| Compound | Symmetry | Case | experiment | Functional | Calculated bandgap [eV] |
|---|---|---|---|---|---|
| LiCuS | P63/mmc | - | LiCuS (phase not stated): optical gap 2.0 eV (assuming indirect transition, sputtered film, optical transmission and reflection) | DFT (PBEsol) | 0.93 |
| Zn3S2Se | Cmc21 | - | - | HSE06 hybrid DFT | 3.11 |
| AgSCO3F3 | #148 | - | - | RS-DDH | 7.02 |
| Au2MnGeS4 | #82 | - | - | HISS | 1.81 |
| AuNiO2 | #166 | - | - | PBEsol+DMFT | 0.00 |
| CsCaP | P4/nmm | -0.5% biaxial strain in the (001) plane | - | r2SCAN meta-GGA | 1.93 |
| SnGe5P6 | Cm | at 1.5 GPa | - | HSE06+D3(BJ) | 0.00 |
| Sn5Pb3Si2 | #8 | - | - | HSE06 hybrid DFT | 0.00 |
| GaAl2N2P | #156 | uniaxial ε_[11-20] = -2.25%, ε_⊥ = 0 | - | HSE06 hybrid DFT | 0.00 |
| Ca4La4IrRu | #139 | ε_biax = +1% in the (001) plane | - | mBEEF | 0.00 |
| zincblende beryllium telluride | - | uniaxial ε_[110] = -2.25%, ε_⊥ = 0 | unstrained BeTe (F-43m): band gap 2.8 eV (indirect) | CAM-B3LYP | 5.30 |
| LaInF4 | #15 | - | - | HSE06 hybrid DFT | 4.00 |
| RuIr3 | Pmmm | - | - | rSCAN | 0.00 |
| BaB2PbO6 | R-3 | +1% biaxial strain in the (10-10) plane | - | v2-sregTM | 2.20 |
| ordered KCl0.2I0.8 | #71 | - | - | HSE06 hybrid DFT | 4.84 |
| Y2ZrScP2 | #71 | - | - | HSE06 hybrid DFT | 0.00 |